Computed values

When tetragonal TiIn in P4/mmm (using the MnIn cell parameters) is calculated with DFT-HSE06, the lowest zone-center optical phonon frequency (negative if imaginary) is 157.4 cm^-1.
When rhombohedral BeCd4S2Te3 in R3m is calculated with PET-MAD-S 1.6 (machine-learned potential), the lowest zone-center optical phonon frequency (negative if imaginary) is 22.52 cm^-1, the directionally averaged lattice thermal conductivity κL at 300 K is 2.604 W/mK, the lattice contribution to the thermal conductivity normal to the c axis at 300 K is 3.076 W/mK and the direction-averaged lattice contribution to the thermal conductivity at 300 K with every element isotopically pure is 2.644 W/mK.
When monoclinic SOI2 in P2_1/m (using the SOBr2 cell parameters) is calculated with SevenNet-l3i5+D3(BJ) (machine-learned potential), the lowest zone-center optical phonon frequency (negative if imaginary) is 18.66 cm^-1.
When trigonal In2AlP2Bi in P-3m1 is calculated with PET-MAD-S 1.6 (machine-learned potential), the lowest zone-center optical phonon frequency (negative if imaginary) is 20.77 cm^-1.
We ran MACE-MPA-0 (machine-learned potential) on trigonal Nb3V3C2N4 in P3m1 and found that its lowest zone-center optical phonon frequency (negative if imaginary) is 48.40 cm^-1.
We ran DFT-PBEsol on tetragonal Ti4Ag in I4/mmm and found that its lowest zone-center optical phonon frequency (negative if imaginary) is 97.58 cm^-1, its phonon-limited basal-plane resistivity at 300 K is 83.50 μΩ-cm, its phonon-limited electrical resistivity ρc at 300 K is 92.77 μΩ-cm, its electron-phonon coupling constant λ is 1.051 and its mean free path le of conduction electrons at 300 K is 1.882 nm.
We ran DFT-r2SCAN on tetragonal LaPtIn3 in I4mm (+2% biaxial strain parallel to (001)) and found that its lowest zone-center optical phonon frequency (negative if imaginary) is 28.68 cm^-1.
We ran SevenNet-0 (machine-learned potential) on trigonal TiNbNi2Zn2 in P-3m1 and found that its lowest zone-center optical phonon frequency (negative if imaginary) is 61.10 cm^-1.
When Cd2Cl3Br in Pmm2 is calculated with DFT (LDA), the lowest zone-center optical phonon frequency (negative if imaginary) is 36.33 cm^-1.
We ran HSE12s on MoN in P63/mmc and found that its lowest zone-center optical phonon frequency (negative if imaginary) is 127.8 cm^-1.
We ran DFT-r2SCAN on tetragonal Fr2CdH4 in I4/mmm (sheared by +3.6% between the [001] and [110] axes) (remark: doubtful: two programs disagree under PBEsol) and found that its lowest zone-center optical phonon frequency (negative if imaginary) is -139.3 cm^-1.
We ran PET-MAD-S 1.6 (machine-learned potential) on rhombohedral ordered Cd0.4Mg0.6S0.4Te0.6 in R3m and found that its lowest zone-center optical phonon frequency (negative if imaginary) is 24.51 cm^-1.
We ran DFT-PBEsol on tetragonal KNbO3 in P4mm (-1.5% [001] uniaxial strain) and found that its lowest zone-center optical phonon frequency (negative if imaginary) is -152.0 cm^-1.
We ran DFT-PBEsol on monoclinic KNaCdO2 in C2/m and found that its lowest zone-center optical phonon frequency (negative if imaginary) is 58.05 cm^-1.
When tetragonal Nb2IrPt5 in I4/mmm (-3% [100] uniaxial strain) is calculated with DFT-PBEsol, the lowest zone-center optical phonon frequency (negative if imaginary) is 67.90 cm^-1.
We ran GFN1-xTB (tight binding) on hexagonal In3P2As in P6_3mc and found that its lowest zone-center optical phonon frequency (negative if imaginary) is 23.26 cm^-1.
When wurtzite-derived Mg2PN3 is calculated with DFT-r2SCAN, the lowest zone-center optical phonon frequency (negative if imaginary) is 241.3 cm^-1, the mean clamped-ion dielectric constant is 3.970 and the n∞ (orientational average) is 1.992.
When rhombohedral Cu2AlBiO6 in R3 is calculated with DFT-PBEsol, the lowest zone-center optical phonon frequency (negative if imaginary) is 113.4 cm^-1.
We ran DFT-PBEsol on tetragonal InAl2P2Sb in I-4m2 (8 GPa) and found that its lowest zone-center optical phonon frequency (negative if imaginary) is 52.65 cm^-1, its directionally averaged lattice thermal conductivity κL at 300 K is 15.01 W/mK, its lattice contribution to the thermal conductivity normal to the c axis at 300 K is 17.14 W/mK and its direction-averaged lattice contribution to the thermal conductivity at 300 K with every element isotopically pure is 15.09 W/mK.
We ran DFT-r2SCAN on orthorhombic K2CaTe2 in Ibam and found that its lowest zone-center optical phonon frequency (negative if imaginary) is 28.34 cm^-1, its mean clamped-ion dielectric constant is 3.646 and its n∞ (orientational average) is 1.909.
When trigonal K2SnF6 in P-31m is calculated with DFT-r2SCAN, the lowest zone-center optical phonon frequency (negative if imaginary) is -44.24 cm^-1, the mean clamped-ion dielectric constant is 1.905, the n∞ (orientational average) is 1.380 and the ne − no is -0.005.
We ran DFT-r2SCAN on rock-salt GaN in Fm-3m (+4.5% biaxial strain in (110), no Poisson relaxation) and found that its lowest zone-center optical phonon frequency (negative if imaginary) is -149.7 cm^-1.
We ran SevenNet-0 (machine-learned potential) on hexagonal TiIrGe in P-6m2 and found that its lowest zone-center optical phonon frequency (negative if imaginary) is 61.77 cm^-1.
When wurtzite BeTe (1 GPa) is calculated with DFT-r2SCAN, the lowest zone-center optical phonon frequency (negative if imaginary) is 69.56 cm^-1, the directionally averaged lattice thermal conductivity κL at 300 K is 67.62 W/mK, the lattice contribution to the thermal conductivity normal to the c axis at 300 K is 68.41 W/mK, the lattice thermal conductivity parallel to c (300 K) is 66.03 W/mK and the direction-averaged lattice contribution to the thermal conductivity at 300 K with every element isotopically pure is 137.4 W/mK.
When NiZrF6 in Fm-3m (+0.75% biaxial strain in the (001) plane) is calculated with PET-OMat-S (machine-learned potential), the lowest zone-center optical phonon frequency (negative if imaginary) is 22.32 cm^-1.
We ran non-SCC DFTB (tight binding) on SiC in P3m1 (-1.5% uniaxial strain along [11-20]) and found that its lowest zone-center optical phonon frequency (negative if imaginary) is 174.1 cm^-1.
When monoclinic Ti2MoZr6N3 in C2/m is calculated with PET-MAD-S 1.6 (machine-learned potential), the lowest zone-center optical phonon frequency (negative if imaginary) is 84.56 cm^-1.
When cubic ScMoV4 in F-43m (using the ScMoCr4 cell parameters) is calculated with DFT-r2SCAN, the lowest zone-center optical phonon frequency (negative if imaginary) is 120.1 cm^-1.
When ScSF in Pnma is calculated with DFT-r2SCAN, the lowest zone-center optical phonon frequency (negative if imaginary) is 90.84 cm^-1, the directionally averaged lattice thermal conductivity κL at 300 K is 5.730 W/mK and the direction-averaged lattice contribution to the thermal conductivity at 300 K with every element isotopically pure is 5.739 W/mK.
When trigonal ScAlWO6 in P-31c is calculated with DFT-PBEsol, the lowest zone-center optical phonon frequency (negative if imaginary) is 108.3 cm^-1, the mean clamped-ion dielectric constant is 5.199, the n∞ (orientational average) is 2.280 and the ne − no is -0.094.
We ran DFT-PBEsol on orthorhombic Al2PAsO8 in Cmmm (sheared by +1.2% between the [001] and [100] axes) and found that its lowest zone-center optical phonon frequency (negative if imaginary) is 176.7 cm^-1.
We ran WC on cubic TaPt3 in Pm-3m and found that its lowest zone-center optical phonon frequency (negative if imaginary) is 102.6 cm^-1.